DFT-HSE06 gives trigonal HfTiN(11-20) in No. 156 (12.4 Å film) (remark: doubtful: it includes the strain energy of another functional's geometry) a surface energy of 2.3 J/m2.

r2SCAN+D3(BJ)-ATM predicts that the (11-20) surface of RbCaCO3F in P-6m2 (12.8 Å film) has a surface energy of 0.6 J/m2.

PET-OMAD-S (machine-learned potential) predicts that monoclinic Nb2Te3(010) in No. 11 (5.4 Å film) has a surface energy of 0.7 J/m2.

PET-OMat-S (machine-learned potential) predicts that orthorhombic VGaO3(010) in No. 63 (18.1 Å film) (remark: not the ground state) has a surface energy of 0.8 J/m2.

DFT-r2SCAN predicts that hexagonal SrNi3Ge2(10-10) in No. 194 (10.4 Å film) has a surface energy of 1.7 J/m2.

r2SCAN+D3(BJ)-ATM gives monoclinic GaAl2PSb2(010) in No. 8 (10.5 Å film) a surface energy of 0.8 J/m2.

DFT-r2SCAN predicts that cubic Co4AgSe8(001) in No. 216 (10.0 Å film) has a surface energy of 0.4 J/m2.

DFT-r2SCAN predicts that hexagonal ZrPtGe(11-20) in No. 186 (6.4 Å film) has a surface energy of 2.0 J/m2.

DFT-r2SCAN predicts that monoclinic ZrTiTe3(010) in No. 11 (9.5 Å film) has a surface energy of 0.6 J/m2.

DFT-HSE06 predicts that rhombohedral Ba2AgCu(11-20) in No. 160 (6.9 Å film) (remark: doubtful: it includes the strain energy of another functional's geometry) has a surface energy of 0.5 J/m2.

HISS gives tetragonal Ta2Cr(001) in No. 139 (9.7 Å film) (remark: doubtful: it includes the strain energy of another functional's geometry) a surface energy of 2.5 J/m2.

HISS gives orthorhombic Mn3Ga2Al(100) in No. 65 (7.6 Å film) (remark: doubtful: it includes the strain energy of another functional's geometry) a surface energy of 0.7 J/m2.

DFT-HSE06 gives the (110) surface of AgBSe2 in I-42d (10.0 Å film) a surface energy of 0.1 J/m2.

r2SCAN+SOC predicts that the (11-20) surface of Sc4C2SbTe in P-6m2 (5.2 Å film) (remark: doubtful: it includes the strain energy of another functional's geometry) has a surface energy of 1.3 J/m2.

DFT-r2SCAN predicts that tetragonal Y4ScCu5(110) in No. 123 (9.6 Å film) has a surface energy of 1.2 J/m2.

DFT (LDA) predicts that hexagonal YH3O3(0001) (8.7 Å film) (remark: doubtful: it includes the strain energy of another functional's geometry) has a surface energy of 0.9 J/m2.